Calculated properties

DFT-HSE06 predicts that a H–Sr defect pair (H_i–Sr_Hf) in HfO2 in Pca21 (charge 0, spin 1/2, about C1 symmetry, nucleus: O with 1 O at 2.06 Å and 4 Hf at 2.18 to 2.32 Å, 2.06 Å from the atom with the most spin) (remark: this charge is never the stable one; the electron may be partly the host's own) has an isotropic hyperfine interaction with the oxygen-17 nucleus of -79.3 MHz, an anisotropic part b of the ¹⁷O hyperfine interaction (A∥ = a_iso + 2b) of -59.5 MHz, a ¹⁷O quadrupole coupling constant of -5.51 MHz, an EFG asymmetry (Vxx − Vyy)/Vzz of 0.30, a spin density integrated over the atom's Voronoi cell of 0.359 electrons and a PAW-sphere s spin population of the atom of 0.012 electrons.
PBEsol on HSE06 geometries predicts that F on O's site next to Zn on Al's site in α-Al2O3 in R-3c (charge +1, spin 1/2, about C1 symmetry, nucleus: O with 3 Al at 1.91 to 2.00 Å, with the most spin) has an isotropic hyperfine interaction with the oxygen-17 nucleus of -21.7 MHz, an anisotropic part b of the ¹⁷O hyperfine interaction (A∥ = a_iso + 2b) of -70.7 MHz, a ¹⁷O quadrupole coupling constant of -6.52 MHz and a spin density integrated over the atom's Voronoi cell of 0.453 electrons.